{"formula": "crystal of GeO₂ with aluminum doping of 10^16.7 per cm³, thermally annealed at 1000 °C following 1200 °C growth at anion share 0.9 under hydrogen at 10^0 bar", "xc": "VASP (PBEsol)", "remark": "hydrogen from H2 or its compound with the anion, whichever gives it the lower chemical potential", "acceptor ionization energy [eV]": 0.112}